| Formula | Case | Functional | Remark | Result |
|---|---|---|---|---|
| H/β-Si3N4(0001) (single adatom, clean surface) | - | transition-state theory on rev-vdW-DF2 with r2SCAN+rVV10's prefactor | the same calculation in r2SCAN+rVV10 missed its lab check on barriers; the surface is metastable, as it has a lower form | adatom hop rate per path along the easy diffusion direction at 25 °C 3.7e-22 s⁻¹; adatom hop rate per path along the easy diffusion direction at 100 °C 3.3e-15 s⁻¹; adatom hop rate per path along the easy diffusion direction at 250 °C 3e-07 s⁻¹; adatom hop rate per path along the easy diffusion direction at 400 °C 0.0079 s⁻¹ |
| α-cristobalite SiO2(101) with 4.9 single silanols per nm² | reaction O-H* + MgCp2 → O-Mg(C5H5)* + CpH (first ligand exchange), 1.63 nm² cell | transition-state theory on HSE06-D3(BJ)//r2SCAN+rVV10 | r2SCAN+rVV10 missed its lab check on barriers; the products lie above the transition state | log10(k/s⁻¹) from the adsorbed state at 100 °C 8.3; log10(k/s⁻¹) from the adsorbed state at 200 °C 9.2; log10(k/s⁻¹) from the adsorbed state at 300 °C 9.8; log10(k/s⁻¹) from the adsorbed state at 400 °C 10.2 |
| bare monoclinic HfO2(-111) | ordered monolayer of the amine C12H27N (R-NH2 → RNH2*, R = dodecyl), 2.29 molecules per nm², 1 per cell | r2SCAN+rVV10 on rev-vdW-DF2 geometries | this kind of calculation missed its lab check; such changes were mostly too negative | Φ_coated − Φ_uncoated (step in E_vac at zero band bending) -1.72 eV |
| HF-modified H-Si(111) (originally one H on each top Si, 2.6 HF/nm² added) | recoil ejection of SiF3 from the surface, individual trajectory after a 5.535 eV surface-normal kick toward the vacuum on SiF3 as a whole, linked to the slab by 1 Si–Si bond, its Si located 0.65 Å below the uppermost atom, 1.15 nm² cell at 0 K | r2SCAN molecular dynamics | - | net potential-energy increase ΔEp after 14.8 fs 0.67 eV; net potential-energy increase ΔEp after 31.3 fs 1.54 eV; net potential-energy increase ΔEp after 50.8 fs 2.39 eV; net potential-energy increase ΔEp after 73.3 fs 3.24 eV; net potential-energy increase ΔEp after 103.3 fs 4.24 eV |
| the reaction CH2CCH2* → CH2CCH* + H* on Al/Rh-terminated RhAl(110) | - | harmonic transition-state theory on rev-vdW-DF2 | this method missed its lab check on barriers | 200 °C forward rate constant, log10(k/s⁻¹) 6.3; 300 °C forward rate constant, log10(k/s⁻¹) 7.6; 400 °C forward rate constant, log10(k/s⁻¹) 8.5; log₁₀(k_−1/s⁻¹), reverse step, per site with θ = 1 for each reacting adsorbate, T = 300 °C 3.8; log10 of the reaction probability per incident gas molecule at 300 °C 0.0 |
| hydroxylated MgO(111) surface with 13.1 bridging OH groups per nm² | surface O atom (bonded to H and 3 Mg, and to Mg of the adsorbate; donating an H bond to O; 0.3 Å above the adsorbate-free surface's top heavy atom) beside the adsorbed product of the step O-H* + O-Mg(C5H5)* → (O)2Mg* + CpH (earlier: MgCp2 binds at O-H and loses Cp as CpH), coverage = 1.09/nm2 | r2SCAN ΔSCF on r2SCAN+rVV10 geometries | its lab check passed, but had no case like this; the product may have lower forms | O 1s core-electron binding energy (CEBE) from the adsorbate-free substrate's vacuum level on a scale anchored to one measured line 534.92 eV; ΔEB(O 1s) relative to the substrate line 2.69 eV; initial-state O 1s chemical shift referenced to the substrate signal 2.08 eV; final-state relaxation term in BE(O 1s) − BE(substrate O 1s) 0.61 eV |
| cassiterite (tin dioxide) | boron atom occupying a tin lattice site (BSn), B relaxed into a vacancy–B_i-like complex with q = -1, phonon–electron scattering omitted, directional avg. | r2SCAN + T-matrix and Boltzmann transport | this method missed its lab check on dopants that give free carriers; the defect's scattering is probably a little low | critical defect density nc for a 10% loss of lattice thermal conductivity (LTC) at room temperature 1.1e+19 cm^-3; critical defect density nc for a 50% loss of lattice thermal conductivity (LTC) at room temperature 1.6e+20 cm^-3 |
| otherwise clean Ge(001)-2×1 | reaction GeH2* → Ge* + H2(g) (elimination from an adsorbed fragment; the group's H leaves with one of its own H atoms) bridging neighbouring atoms of two dimers in one row (Ge and Ge), 2.56 nm² cell | r2SCAN+rVV10 | not checked against measurements; other bonds change too; the surface rearranged as it relaxed | energy of reaction to the separated products 0.47 eV; surface reaction energy excluding product desorption 1.16 eV |
| wurtzite Al0.67Sc0.33N with Y on 16.7% of the cation sites | (0001) film at -2% biaxial strain, one quasi-random Al24Sc16Y8N48 cell | DFT (r2SCAN) | the same calculation in r2SCAN+rVV10 missed its lab check | high-frequency relative permittivity ε∞ perpendicular to c 5.36; high-frequency dielectric constant parallel to the c axis 5.51 |
| Co at the coincidence-site-lattice interface Ru(0001)/β-Si3N4(0001) | areal solute density 1/1.58 nm⁻², commensurate 25:3 surface cells, θ = 30°, ε(Si3N4) = 2.6%, 2.6% | RPBE | not checked against measurements; an idealized interface, with no sites tried inside the Si3N4 | segregation energy at the most stable site, relative to a substitutional site in bulk Ru (negative = favorable segregation) -0.65 eV |
| tetragonal (P42/nmc) ZrO2 with Er on 6.25% of the cation sites and compensating vacancies on 1.56% of the O sites | clamped to the polar phase's (111) plane at +2% biaxial strain, in its own lowest orientation, one quasi-random Zr30Er2O63 cell | DFT (r2SCAN) | not checked against measurements; the tetragonal cell is distorted, and is tetragonal only on average | shortest edge length of the pseudo-cubic unit cell 5.136 Å; intermediate pseudocubic lattice parameter 5.152 Å; longest cell edge in the pseudocubic setting 5.260 Å |
| tetragonal (P42/nmc) HfO2 with Ba on 3.12% of the cation sites and compensating vacancies on 1.56% of the O sites | clamped to the polar phase's (001) plane at -2% biaxial strain, in its own lowest orientation, one quasi-random Hf31BaO63 cell | DFT (LDA) | not checked against measurements; the tetragonal cell is distorted, and is tetragonal only on average | direction-averaged optical permittivity 5.18 |
| Co (0001), bare | MoCl5 adsorbed on a full inhibitor layer of aniline (bound by aniline → C6H6N* + ½ H2; 2.0 per nm²), less one molecule per cell,, surface cell area 1.47 nm², p = 10 Pa | transition-state theory on r2SCAN+rVV10 | not checked against measurements; with estimated vibrations | log10(equilibrium coverage) of the molecularly adsorbed species at 400 °C, as a fraction of sites and with reactions neglected 0.0 |
| CH3CHCH_ads → CH2CHCH_ads + H_ads on aluminum-terminated theta-phase CuAl2(001) | - | rev-vdW-DF2 | - | r(C···H) of the scissile bond in the transition structure 1.76 Å; magnitude of the TS imaginary frequency with the slab atoms held fixed 678 cm⁻¹; Q_ads^TS (Bader, net) -2.18 e; ZPE difference between transition state and initial state -0.17 eV |
| the reaction Zn(C2H5)* + MoO2Br2* → Zn(C2H5)Br* + MoO2Br* on Mo(110) | - | harmonic transition-state theory on rev-vdW-DF2 | this method missed its lab check on barriers; only an estimate, as no saddle converged; a reactant or product has no intact minimum | log10 of the forward reaction rate per site in s⁻¹ at unit coverages and 200 °C -1.3; log10 of the forward reaction rate per site in s⁻¹ at unit coverages and 300 °C 1.0; log10 of the forward reaction rate per site in s⁻¹ at unit coverages and 400 °C 2.7 |
| wurtzite Al0.75Sc0.25N with Ge on 6.25% of the cation sites and compensating vacancies on 2.08% of the cation sites | stress-free, one quasi-random Al32Sc12Ge3N48 cell, single domain | r2SCAN+rVV10 | - | clamped-ion piezoelectric coefficient e33 -0.51 C/m2; internal-strain contribution to the piezoelectric constant e33 2.67 C/m2; clamped-ion elastic stiffness constant c33 394 GPa |